Computed values

Q: What does r²SCAN with semicore states give for an O atom (bonded to 1 In, 1 Ga and 1 Zn at 1.83 to 2.06 Å) in melt-quenched amorphous InGaZnO$_{4}$ (quench rate 3 K/ps) (defect-free, melt-quenched sample 3) (remark: such values missed their lab check; a learned potential made the glass)?
A: The NQCC C_Q for ¹⁷O is 4.83 MHz.